r²SCAN predicts that an O atom (neighbours Zn at 1.89 Å (which has 4 O), Zn at 1.94 Å (4 O), Zn at 2.12 Å (5 O), In at 2.14 Å (5 O)) in amorphous phase of InGaZnO4 (270 K/ps quench) (defect-free, melt-quenched sample 4) (remark: not checked against measurements; a learned potential made the glass) has an initial-state O 1s core-level binding energy shift relative to the O average in the defect-free film of -0.34 eV.